Within r²SCAN, NdAgAs2 (P4/nmm) is found to have an average Bader volume of Nd of 19.5 Å^3, an average Bader volume of Ag of 18.0 Å^3 and an average Bader volume of As of 24.7 Å^3.
Within r²SCAN+U, BaLa4Mn5O15 (C2/m) is found to have an average Bader volume of Ba of 20.3 Å^3, an average Bader volume of La of 17.6 Å^3, an average Bader volume of Mn of 7.0 Å^3 and an average Bader volume of O of 11.5 Å^3.
Y4Pt3Cu (Pmm2, no. 25) was studied in r²SCAN, where its average Bader volume of Y equals 15.7 Å^3, its average Bader volume of Pt equals 30.0 Å^3 and its average Bader volume of Cu equals 23.6 Å^3.
Na2Ti2Sb2O (I4/mmm) was studied in r²SCAN, where its average Bader volume of Na equals 9.8 Å^3, its average Bader volume of Ti equals 11.0 Å^3, its average Bader volume of Sb equals 44.3 Å^3 and its average Bader volume of O equals 13.1 Å^3.
Fr2PaAt6 (Fm-3m, no. 225) was studied in r²SCAN+rVV10, where its average Bader volume of Fr equals 47.4 Å^3, its average Bader volume of Pa equals 23.3 Å^3 and its average Bader volume of At equals 55.9 Å^3.
Within r²SCAN, SrY3Rh8 (R3m, no. 160) is found to have an average Bader volume of Sr of 15.9 Å^3, an average Bader volume of Y of 14.7 Å^3 and an average Bader volume of Rh of 19.3 Å^3.
NbAl (Cmmm, no. 65) was studied in r²SCAN, where its average Bader volume of Nb equals 18.2 Å^3 and its average Bader volume of Al equals 15.2 Å^3.
Within r²SCAN, AcCH (C2/m, no. 12) is found to have an average Bader volume of Ac of 26.4 Å^3, an average Bader volume of C of 16.3 Å^3 and an average Bader volume of H of 12.2 Å^3.
Within r²SCAN, Fe5NiPt6 (Cmmm, no. 65) is found to have an average Bader volume of Fe of 9.9 Å^3, an average Bader volume of Ni of 10.4 Å^3 and an average Bader volume of Pt of 17.6 Å^3.
La2TaRh3As4 (P-4m2, no. 115) was studied in r²SCAN, where its average Bader volume of La equals 21.1 Å^3, its average Bader volume of Ta equals 17.1 Å^3, its average Bader volume of Rh equals 19.1 Å^3 and its average Bader volume of As equals 19.0 Å^3.
LaAuSn (P6_3/mmc, no. 194) was studied in r²SCAN, where its average Bader volume of La equals 23.5 Å^3, its average Bader volume of Au equals 28.5 Å^3 and its average Bader volume of Sn equals 28.8 Å^3.
Within r²SCAN+U, MgMnAu2O6 (C2/c, no. 15) is found to have an average Bader volume of Mg of 4.5 Å^3, an average Bader volume of Mn of 6.9 Å^3, an average Bader volume of Au of 16.5 Å^3 and an average Bader volume of O of 12.1 Å^3.
Pd2AgAs (Cmcm, no. 63) was studied in r²SCAN, where its average Bader volume of Pd equals 16.6 Å^3, its average Bader volume of Ag equals 17.0 Å^3 and its average Bader volume of As equals 15.0 Å^3.
La3Ni2Ga2 (Pbcm, no. 57) was studied in r²SCAN, where its average Bader volume of La equals 24.2 Å^3, its average Bader volume of Ni equals 18.2 Å^3 and its average Bader volume of Ga equals 23.7 Å^3.
Within r²SCAN+rVV10, C13H14CuN4O2S (P-1, no. 2) is found to have an average Bader volume of Cu of 13.5 Å^3, an average Bader volume of C of 9.4 Å^3, an average Bader volume of O of 15.6 Å^3, an average Bader volume of N of 12.3 Å^3, an average Bader volume of H of 6.0 Å^3 and an average Bader volume of S of 30.2 Å^3.
Within r²SCAN+rVV10, C4H12Cl2FeO4 (P2_1/c, no. 14) is found to have an average Bader volume of Fe of 9.9 Å^3, an average Bader volume of H of 4.6 Å^3, an average Bader volume of C of 7.6 Å^3, an average Bader volume of O of 14.7 Å^3 and an average Bader volume of Cl of 29.5 Å^3.
AgP2O6 (Cmcm) was studied in r²SCAN, where its average Bader volume of Ag equals 15.5 Å^3, its average Bader volume of P equals 2.8 Å^3 and its average Bader volume of O equals 14.8 Å^3.
Within r²SCAN, Sr2SnSi (Amm2, no. 38) is found to have an average Bader volume of Sr of 22.1 Å^3, an average Bader volume of Sn of 42.4 Å^3 and an average Bader volume of Si of 38.9 Å^3.
Tl2Ra3O5Cl2 (I4/mmm, no. 139) was studied in r²SCAN, where its average Bader volume of Tl equals 16.0 Å^3, its average Bader volume of Ra equals 28.1 Å^3, its average Bader volume of O equals 14.9 Å^3 and its average Bader volume of Cl equals 31.2 Å^3.
Y2Bi2O (C2/m) was studied in r²SCAN+rVV10, where its average Bader volume of Y equals 15.8 Å^3, its average Bader volume of Bi equals 41.0 Å^3 and its average Bader volume of O equals 14.0 Å^3.
Within r²SCAN, Ag3O (P2_1/m, no. 11) is found to have an average Bader volume of Ag of 16.5 Å^3 and an average Bader volume of O of 10.8 Å^3.
Within r²SCAN, Sc3ZrCu2 (P4mm, no. 99) is found to have an average Bader volume of Sc of 14.7 Å^3, an average Bader volume of Zr of 23.7 Å^3 and an average Bader volume of Cu of 23.6 Å^3.
LiHfF5 (C2/c, no. 15) was studied in r²SCAN, where its average Bader volume of Li equals 3.1 Å^3, its average Bader volume of Hf equals 9.8 Å^3 and its average Bader volume of F equals 17.9 Å^3.
Sc3RuIn3Sn2 (P-62m, no. 189) was studied in r²SCAN, where its average Bader volume of Sc equals 13.2 Å^3, its average Bader volume of Ru equals 23.8 Å^3, its average Bader volume of In equals 22.7 Å^3 and its average Bader volume of Sn equals 34.2 Å^3.